DFT results

NbB2 [P6/mmm], chlorine interstitial migration by DFT (r2SCAN) (remark: not checked against measurements; the real crystal is probably full of vacancies, unlike this ideal one; the small cell strains the interstitial, raising its energy; the small cell strains the saddle, raising its energy) => activation barrier for 3D migration neglecting zero-point vibrational energy 0.76 eV, activation barrier for 3D migration including zero-point vibrational energy 0.74 eV
single Bi adatom at an A step (with a square microfacet) of Ni(111) by transition-state theory on RPBE (remark: the same calculation in r2SCAN+rVV10 missed its lab check on barriers) => downhill hop rate across the step edge, per path, 25 °C 4000 s⁻¹, downhill hop rate across the step edge, per path, 100 °C 190000 s⁻¹, downhill hop rate across the step edge, per path, 250 °C 1.6e+07 s⁻¹, downhill hop rate across the step edge, per path, 400 °C 1.9e+08 s⁻¹
amorphous indium gallium zinc oxide with an atomic ratio of In:Ga:Zn = 2:1:3, O atom (bonded to 3 In and 1 Zn at 2.01 to 2.26 Å), defect-free, melt-quenched sample 3 by r²SCAN with semicore states (remark: such values missed their lab check; a learned potential made the glass) => oxygen-17 quadrupolar coupling C_Q 2.18 MHz
amorphous oxide of In and Ga in the atomic ratio 1:5, O atom (neighbours Ga at 1.83 Å (which has 4 O), Ga at 1.87 Å (4 O), Ga at 1.89 Å (4 O)), quenched sample no. 4, free of defects, convolved with a 1 eV broadening function, energies calibrated on the observed peak of ZnO by r²SCAN with half a core hole (remark: such values missed their lab check; a learned potential made the glass) => O K-edge onset energy (σ = 0.25 Mb) 533.43 eV, centre of gravity of the oxygen K-edge X-ray absorption spectrum over 528–548 eV 539.50 eV, O K-edge XAS peak position (1st of 3 peaks) 535.9 eV, energy of the 2nd of 3 peaks in the O K-edge XANES 539.9 eV, energy position of peak 3 of 3 in the O K-edge absorption spectrum 545.7 eV
interstitial H near the Si(001)/HfSiO4 interface, in amorphous HfSiO4, 0.2 Å from interface 1 (HfSiO4 on the top Si(001) surface), bonded to 1 Si for q = +1 and 1 Si for q = -1 by HISS (remark: one site in one model; one charge is only metastable; not converged with the cell's size; its depth differs with its charge; the same calculation in HSE06 missed its lab check) => ε(+1/-1) − E_VBM, Si 1.52 eV
wurtzite AlN [P63mc], B on Al's site next to Mg on Al's site, charge 0, spin 1/2, about Cs symmetry, nucleus: Al with 4 N at 1.89 to 1.90 Å, 4.6 Å from the atom with the most spin, mean of 2 alike by r²SCAN on HSE06 geometries => ²⁷Al nuclear quadrupole coupling constant (NQCC) 1.02 MHz, net spin within the atom's Voronoi cell 0.004 electrons
hydroxylated α-Al2O3(0001), with 15.3 bridging OH per nm², reaction O-H* + O-Ti(OH)3* → (O)2Ti(OH)2* + H2O (condensation; following O-H* + TiCl4 → O-TiCl3* + HCl and then O-TiCl3* + H2O → O-TiCl2(OH)* + HCl and then O-TiCl2(OH)* + H2O → O-TiCl(OH)2* + HCl and then O-TiCl(OH)2* + H2O → O-Ti(OH)3* + HCl; the grafted Ti is bonded to one O and two OH of the surface), 1.37 nm² supercell by r²SCAN+rVV10 (remark: not checked against measurements) => energy barrier 0.57 eV, reverse barrier height measured from the adsorbed product state 0.38 eV, effective barrier with desorption included (largest climb from any state to a later one along the reaction path) 1.07 eV
Ge monovacancy in the vicinity of the Si0.75Ge0.25(110)/SiO2 interface with Si0.75Ge0.25 epitaxially strained to Si, 2.8 Å from interface 1 on the Si0.75Ge0.25 side, site with 4 Si neighbors by hybrid DFT (HSE06) (remark: one site in one model; shallow levels aren't counted; the defect moves or rebonds away from this site; includes a wider rearrangement of the stack; its rebonding leaves an atom further out short of a bond) => equilibrium charge state with EF = E_VBM of Si0.75Ge0.25 0.00 e, q(EF = E_CBM), Si0.75Ge0.25 -3 e